Simulation summary

- Na4UO5(001) surface [I4/m], 9.2 Å film: r²SCAN+D3(BJ) ionization potential 4.2 eV
- β-diindium trisulfide, Pb_In center (site 2 of 3), 1 in 16: r²SCAN+rVV10 substitution energy 1.6 eV
- Mg2TiGa [P4/mmm], neutral Ga_Mg center, 32-atom cell: r2SCAN meta-GGA mean outward shift of the defect site's first shell of neighbours -0.038 Å, largest shift of a host atom 0.121 Å
- HfTiNi2Ge4 [P4mm], Ta substituting for Hf, 1 in 4: optB86b-vdW density of states within about 0.4 eV of the Fermi level 0.670 states/eV per atom